Simulation summary

According to r2SCAN, an O atom (bonded to 1 In and 3 Zn; 3.68 Å from the defect) at interstitial H (charge -1; as a hydroxyl; nearest metals In at 2.5 Å, In at 2.6 Å, Zn at 2.6 Å, Zn at 2.7 Å and In at 2.9 Å) in amorphous In-Ga-Zn-O (In:Ga:Zn = 5:1:6) (remark: such values missed their lab check; a learned potential made the glass; it may ionize in a larger cell; metals trap two of the electrons, and in HSE06 such forms are almost never as stable as charge +1; includes a lasting rearrangement of the glass; the sign means little, as η is near 1) has an electric quadrupole coupling constant C_Q of the O-17 nucleus of 3.21 MHz and a quadrupole asymmetry parameter η of 0.95.
According to LAK on r2SCAN geometries, an O atom (bonded to 3 In and 1 Zn at 2.01 to 2.47 Å) in amorphous In-Ga-Zn-O (In:Ga:Zn = 3:1:1) (quenched sample no. 3, free of defects) (remark: such values missed their lab check; a learned potential made the glass) has an electric quadrupole coupling constant C_Q of the O-17 nucleus of -1.84 MHz.
According to LAK on r2SCAN geometries, an O atom (neighbours Ga at 1.87 Å (which has 5 O), Zn at 1.97 Å (4 O), In at 2.11 Å (6 O); 3.07 Å from the defect) at an O vacancy (charge 0; the missing O was bonded to 1 In, 1 Ga and 1 Zn; nearest metals In at 1.4 Å, Zn at 1.9 Å, Zn at 2.7 Å, Ga at 3.1 Å and In at 3.4 Å) in amorphous In-Ga-Zn-O (In:Ga:Zn = 4:2:3) (remark: such values missed their lab check; a learned potential made the glass) has an electric quadrupole coupling constant C_Q of the O-17 nucleus of 3.30 MHz and a quadrupole asymmetry parameter η of 0.48.
At the r2SCAN level, an O atom (bonded to 4 In; 2.64 Å from the defect) at interstitial H (charge -1; as H on metal; nearest metals Zn at 1.7 Å, In at 2.3 Å, In at 2.4 Å, In at 2.5 Å and In at 3.0 Å) in amorphous In-Ga-Zn-O (In:Ga:Zn = 4:1:1) (remark: such values missed their lab check; a learned potential made the glass; usually not the lowest form at this charge; includes a lasting rearrangement of the glass) shows an electric quadrupole coupling constant C_Q of the O-17 nucleus of -1.78 MHz and a quadrupole asymmetry parameter η of 0.72.